Simulation summary

formula; symmetry; theory; result
Ba2SrB6O12; R-3c; DFT (r2SCAN); "rms displacement at 298 K (Ba, c) 0.126 Å; rms displacement at 298 K (Ba, perpendicular to c) 0.094 Å; rms displacement at 298 K (Sr, c) 0.112 Å; rms displacement at 298 K (Sr, perpendicular to c) 0.096 Å; rms displacement at 298 K (B, c) 0.135 Å; rms displacement at 298 K (B, perpendicular to c) 0.090 Å"
ordered Cd0.5Zn0.5Te; No. 115; r2SCAN+rVV10; "rms displacement at 298 K (Cd, c) 0.137 Å; rms displacement at 298 K (Cd, perpendicular to c) 0.143 Å; rms displacement at 298 K (Zn, c) 0.136 Å; rms displacement at 298 K (Zn, perpendicular to c) 0.134 Å; rms displacement at 298 K (Te, c) 0.117 Å; rms displacement at 298 K (Te, perpendicular to c) 0.118 Å"